First-principles data

r2SCAN gives CaH6IrNa in F-43m, No. 216 a highest NQR line (H) of 0.063 MHz.

r2SCAN gives Ac2AlO6Rh in Fm-3m, No. 225 a highest NQR line (O) of 1.56 MHz.

r2SCAN predicts that body-centered cubic Ag3O4P has a highest NQR line (O) of 1.50 MHz.

r2SCAN gives Ba2CuRhZn6 in Fm-3m, No. 225 a highest NQR line (Zn) of 10.7 MHz.